formula  symmetry  system  method  remark  result
MoCrC2  P63/mmc, no. 194  Hf atom occupying a Mo lattice site, 1 in 8  DFT (PBEsol)  -  mean density of states in a window of roughly ±0.4 eV centred on EF 0.400 states/eV per atom
ilmenite-type manganese metagermanate  -  B atom occupying a Ge lattice site, 1 in 8  DFT (r2SCAN)  -  a-axis length 4.976 Å; lattice parameter c 14.33 Å; ⟨dNN⟩ (dopant site, 6-fold coordination) 2.132 Å; atomic volume change ΔΩ/Ω0 -1.917 %
Mg2ZnO3 (10-10)  P-3m1, no. 164  5.2 Å film  PBE+rVV10L  -  EA 4.29 eV
Si3CGe2 (100)  I-4m2, no. 119  3.6 Å film  DFT (PBEsol)  -  ionization potential 4.32 eV
GaAs (gallium arsenide)  -  neutral Ga-site vacancy, 32-atom cell  DFT-LDA  doubtful  net spin magnetisation per cell 0.000 Bohr magnetons; largest on-site spin moment 0.000 Bohr magnetons
Ge3As4  P31c, no. 159  -  DFT (PBE)  doubtful: it includes the strain energy of another functional's geometry  formation enthalpy 0.12 eV per atom
Ni (nickel)  -  (110) face, 11.2 Å film  DFT (PBE)  -  mean density of states in a window of roughly ±0.2 eV centred on EF 1.839 states/eV per atom; spin polarization near the Fermi level -79.54 %; largest on-site spin moment 0.761 Bohr magnetons
BiGaO3  R3c  (11-20) surface, 11.0 Å film  PBEsol+D3  doubtful: it includes the strain energy of another functional's geometry  γ_surf 1.47 J/m²